With r2SCAN, we obtain for KAlHfTiO6 (space group F-43m) a density of 5.173 g/cc, an average nearest-neighbor distance of 2.113 Å, a unit-cell edge length a of 7.930 Å and a mean distance between the aluminum site and the 12 closest atoms of 2.804 Å.
With r2SCAN, we obtain for KScS2 (space group P6_3/mmc, no. 194) a density of 2.668 g/cc, an average nearest-neighbor distance of 2.748 Å, a unit-cell edge length a of 3.825 Å, a lattice parameter c of 14.56 Å and a mean distance between the potassium site and the 6 closest atoms of 3.142 Å.
With HSE06, we obtain for CaVAsO6 (space group P312, no. 149) a density of 4.126 g/cc, an average nearest-neighbor distance of 1.892 Å, a unit-cell edge length a of 4.904 Å, a lattice parameter c of 5.062 Å and a mean distance between the calcium site and the 6 closest atoms of 2.401 Å.
With PBEsol, we obtain for NaInSe2 (space group I-42d) a density of 4.100 g/cc, an average nearest-neighbor distance of 2.660 Å, a unit-cell edge length a of 6.777 Å, a lattice parameter c of 10.43 Å and a mean distance between the sodium site and the 4 closest atoms of 2.882 Å.
With r²SCAN+D3(BJ), we obtain for In2B3N4As (space group Imm2, no. 44) a density of 5.696 g/cc, an average nearest-neighbor distance of 1.754 Å, a unit-cell edge length a of 2.697 Å, a length of lattice vector b of 2.930 Å, a lattice parameter c of 29.00 Å and an average distance from the In site to its first coordination shell of 2.155 Å.
With PBEsol, we obtain for MnAuCu (space group I4mm, no. 107) a density of 12.40 g/cc, an average nearest-neighbor distance of 2.626 Å, a unit-cell edge length a of 3.204 Å, a lattice parameter c of 8.233 Å and a mean distance between the copper site and the 10 closest atoms of 2.663 Å.
With r2SCAN, we obtain for BeLi2SiTe4 (space group I-42m, no. 121) a density of 4.284 g/cc, an average nearest-neighbor distance of 2.558 Å, a unit-cell edge length a of 5.790 Å, a lattice parameter c of 12.98 Å and a mean distance between the lithium site and the 4 closest atoms of 2.709 Å.
Calculations on BaCaMo2O8 (space group I-4, no. 82) with r2SCAN yield a density of 4.616 g/cc, an average nearest-neighbor distance of 1.915 Å, a unit-cell edge length a of 5.449 Å, a lattice parameter c of 12.05 Å and a mean distance between the barium site and the 8 closest atoms of 2.689 Å.
With r2SCAN, we obtain for Fe7Co9 (space group I4/mmm) a density of 8.659 g/cc, an average nearest-neighbor distance of 2.470 Å, a unit-cell edge length a of 7.218 Å, a lattice parameter c of 6.782 Å and a mean distance between the cobalt site and the 12 closest atoms of 2.501 Å.
Calculations on Zn4Hg3Se3Te4 (space group R3m) with r2SCAN yield a density of 6.616 g/cc, an average nearest-neighbor distance of 2.617 Å, a unit-cell edge length a of 4.318 Å, a lattice parameter c of 75.11 Å and a mean distance between the zinc site and the 4 closest atoms of 2.596 Å.
With r2SCAN, we obtain for BaPbSn2O6 (space group Amm2) a density of 8.049 g/cc, an average nearest-neighbor distance of 2.176 Å, a unit-cell edge length a of 4.128 Å, a length of lattice vector b of 8.256 Å and a mean distance between the tin site and the 5 closest atoms of 2.060 Å.
With rVV10, we obtain for C10Br22 (space group P-1) (remark: doubtful: the cells may differ in a second way, such as a distortion that only some of them made, so their differences needn't come from the stated change) a density of 3.980 g/cc, an average nearest-neighbor distance of 1.826 Å, a unit-cell edge length a of 6.481 Å, a length of lattice vector b of 6.613 Å, a lattice parameter c of 19.74 Å and an average distance from the Br site to its first coordination shell of 1.980 Å.
With PBEsol, we obtain for L12 ZrPt3 (space group Pm-3m) a density of 17.59 g/cc, an average nearest-neighbor distance of 2.826 Å, a unit-cell edge length a of 3.997 Å and a mean distance between the platinum site and the 12 closest atoms of 2.826 Å. Experimentally, it has a = 3.99 Å.
Calculations on Hf2SiGeO8 (space group Pmma, no. 51) with HSE06 yield a density of 7.766 g/cc, an average nearest-neighbor distance of 1.884 Å and a length of lattice vector b of 2.993 Å.
With PBEsol, we obtain for RbMnSe2 (space group C2/c) a density of 4.319 g/cc, an average nearest-neighbor distance of 2.627 Å, a unit-cell edge length a of 7.606 Å, a length of lattice vector b of 11.46 Å, a lattice parameter c of 5.649 Å and a lattice parameter β (conventional cell) of 111.2 deg.
Calculations on Nb5Mo3 (space group P4/mmm, no. 123) with r2SCAN yield a density of 9.182 g/cc, an average nearest-neighbor distance of 2.773 Å, a unit-cell edge length a of 3.232 Å, a lattice parameter c of 13.03 Å and a mean distance between the niobium site and the 10 closest atoms of 2.897 Å.
Calculations on Ba3SrZn3H14 (space group P31m) with r2SCAN yield a density of 4.134 g/cc, an average nearest-neighbor distance of 1.978 Å, a unit-cell edge length a of 7.021 Å, a lattice parameter c of 6.679 Å and an average distance from the H site to its first coordination shell of 2.151 Å.
With r2SCAN, we obtain for Sr2La2CuAgO8 (space group Amm2, no. 38) a density of 6.418 g/cc, an average nearest-neighbor distance of 2.117 Å, a unit-cell edge length a of 5.553 Å, a length of lattice vector b of 5.560 Å, a lattice parameter c of 12.61 Å and an average distance from the Sr site to its first coordination shell of 2.687 Å.
Calculations on Zr2TlN MAX phase with r2SCAN yield a density of 9.413 g/cc, an average nearest-neighbor distance of 2.491 Å, a unit-cell edge length a of 3.317 Å, a lattice parameter c of 14.84 Å and a mean distance between the thallium site and the 12 closest atoms of 3.224 Å. Measurements on it find a density of 9.6 g/cm³ (M2AX (211 MAX phase), theoretical density from lattice parameters) and a = 3.3, c = 14.71 Å (MAX phase).
With PBEsol, we obtain for Ca2BiTaO6 (space group C2/m) a density of 6.801 g/cc, an average nearest-neighbor distance of 2.090 Å, a unit-cell edge length a of 9.864 Å, a length of lattice vector b of 5.841 Å, a lattice parameter c of 5.754 Å and a lattice parameter β (conventional cell) of 123.5 deg.
Calculations on Ru6Al4CuNi (space group P3m1, no. 156) with r2SCAN yield a density of 8.547 g/cc, an average nearest-neighbor distance of 2.556 Å, a unit-cell edge length a of 2.732 Å, a lattice parameter c of 25.14 Å and a mean distance between the aluminum site and the 12 closest atoms of 2.703 Å.
Calculations on NbFe2Ni8 (space group C2/m) with PBEsol yield a density of 9.174 g/cc, an average nearest-neighbor distance of 2.456 Å, a unit-cell edge length a of 12.79 Å, a length of lattice vector b of 3.533 Å, a lattice parameter c of 5.608 Å and a lattice parameter β (conventional cell) of 105.5 deg.
Calculations on PbHg3S2Se2 (space group Fmm2) with PBEsol yield a density of 7.324 g/cc, an average nearest-neighbor distance of 2.615 Å, a unit-cell edge length a of 8.548 Å, a length of lattice vector b of 9.028 Å, a lattice parameter c of 12.12 Å and a mean distance between the lead site and the 4 closest atoms of 2.858 Å.
Calculations on PbMgSeTe (space group Pmn2_1, no. 31) with r2SCAN yield a density of 5.824 g/cc, an average nearest-neighbor distance of 2.733 Å, a unit-cell edge length a of 4.484 Å, a length of lattice vector b of 11.31 Å, a lattice parameter c of 4.927 Å and a mean distance between the lead site and the 4 closest atoms of 3.148 Å.